According to SevenNet-0 (machine-learned potential), LaLuAl2O6 (P4/mmm) has a volume of 10.5 Å³/atom.